Calculated properties

According to PBEsol+DMFT, ZrRuIrAl (space group Imm2) has a max. long-lived d moment (PM state) of 0.050 μB and a maximum equal-time d-shell moment of 1.418 μB.

According to PBEsol+DMFT, FeCu$_{2}$Pt (space group P4/mmm) has a max. long-lived d moment (PM state) of 2.742 μB and a maximum equal-time d-shell moment of 2.868 μB.

At the PBEsol+DMFT level, Ge₂MoSi₂Ta (space group #38) shows a max. long-lived d moment (PM state) of 0.108 μB, a maximum equal-time d-shell moment of 1.728 μB and a mass enhancement m*/m of 1.045.

According to PBEsol+DMFT, Na$_{2}$MoBr$_{6}$ (space group R-3) (uniaxial [11-20] strain of -1.5%) has a max. long-lived d moment (PM state) of 1.929 μB, a maximum equal-time d-shell moment of 2.366 μB and a mass enhancement m*/m of 3.261.

According to PBEsol+DMFT, titanium(IV) oxide-II (space group Pbcn) ((001) plane strained biaxially by -1.5%, remaining dimensions unchanged) has a max. long-lived d moment (PM state) of 0.035 μB and a maximum equal-time d-shell moment of 1.157 μB.

At the PBEsol+DMFT level, RhNiSb (space group P4/nmm) shows a max. long-lived d moment (PM state) of 0.043 μB, a maximum equal-time d-shell moment of 1.131 μB and a mass enhancement m*/m of 1.188.

According to PBEsol+DMFT, Ca$_{2}$VO$_{3}$ (space group Immm) has a max. long-lived d moment (PM state) of 2.929 μB and a maximum equal-time d-shell moment of 3.000 μB.

At the PBEsol+DMFT level, Ti$_{2}$CuPd$_{5}$ (space group I4/mmm) shows a max. long-lived d moment (PM state) of 0.511 μB, a maximum equal-time d-shell moment of 1.653 μB and a mass enhancement m*/m of 1.393.

At the PBEsol+DMFT level, SrTiPt$_{2}$Al (space group I-4m2) shows a max. long-lived d moment (PM state) of 0.313 μB, a maximum equal-time d-shell moment of 1.626 μB and a mass enhancement m*/m of 1.136.

According to PBEsol+DMFT, Ni$_{3}$O$_{4}$ (space group Cmmm) (remark: not the ground state) has a max. long-lived d moment (PM state) of 1.830 μB and a maximum equal-time d-shell moment of 1.881 μB.

At the PBEsol+DMFT level, RhAgCu$_{4}$ (space group P4/mmm) shows a max. long-lived d moment (PM state) of 0.206 μB, a maximum equal-time d-shell moment of 1.169 μB and a mass enhancement m*/m of 1.193.

According to PBEsol+DMFT, PtPd$_{2}$Al (space group P4/mmm) has a max. long-lived d moment (PM state) of 0.043 μB, a maximum equal-time d-shell moment of 0.734 μB and a mass enhancement m*/m of 1.042.

According to PBEsol+DMFT, Ni$_{5}$Ag (space group P4/mmm) (in the Ni$_{5}$Cu lattice) has a max. long-lived d moment (PM state) of 0.300 μB, a maximum equal-time d-shell moment of 1.034 μB and a mass enhancement m*/m of 2.157.

According to PBEsol+DMFT, MnAl (space group Pm-3m) has a max. long-lived d moment (PM state) of 2.516 μB and a maximum equal-time d-shell moment of 2.933 μB.

At the PBEsol+DMFT level, CrPt$_{2}$ (space group Immm) (remark: not the ground state) shows a max. long-lived d moment (PM state) of 1.480 μB, a maximum equal-time d-shell moment of 2.578 μB and a mass enhancement m*/m of 2.280.

According to PBEsol+DMFT, dititanium carbide (space group P4$_{2}$/mnm) has a max. long-lived d moment (PM state) of 0.088 μB, a maximum equal-time d-shell moment of 1.575 μB and a mass enhancement m*/m of 1.140.

At the PBEsol+DMFT level, CrMn$_{2}$Ga (space group Fm-3m) (under biaxial strain of +1.2% in the (001) plane) shows a max. long-lived d moment (PM state) of 4.097 μB and a maximum equal-time d-shell moment of 4.235 μB.

At the PBEsol+DMFT level, NbO (space group Pm-3m) shows a max. long-lived d moment (PM state) of 0.110 μB, a maximum equal-time d-shell moment of 1.582 μB and a mass enhancement m*/m of 1.133.

At the PBEsol+DMFT level, LaNi$_{2}$Ga (space group P6$_{3}$/mmc) shows a max. long-lived d moment (PM state) of 0.065 μB, a maximum equal-time d-shell moment of 0.995 μB and a mass enhancement m*/m of 1.212.

At the PBEsol+DMFT level, Ir$_{2}$CoNi (space group C2/m) shows a max. long-lived d moment (PM state) of 0.825 μB, a maximum equal-time d-shell moment of 1.643 μB and a mass enhancement m*/m of 1.754.

At the PBEsol+DMFT level, TaZrVN$_{3}$ (space group P-6) shows a max. long-lived d moment (PM state) of 0.209 μB, a maximum equal-time d-shell moment of 1.716 μB and a mass enhancement m*/m of 1.181.

According to PBEsol+DMFT, LiMoOsIn (space group F-43m) has a max. long-lived d moment (PM state) of 0.064 μB, a maximum equal-time d-shell moment of 1.764 μB and a mass enhancement m*/m of 1.073.

At the PBEsol+DMFT level, Fe$_{2}$Pd$_{4}$CuPt (space group Cmmm) (at p = 16 GPa) shows a max. long-lived d moment (PM state) of 2.917 μB and a maximum equal-time d-shell moment of 3.037 μB.

At the PBEsol+DMFT level, InGa$_{3}$VSb$_{5}$ (space group R3m) shows a max. long-lived d moment (PM state) of 2.672 μB and a maximum equal-time d-shell moment of 2.963 μB.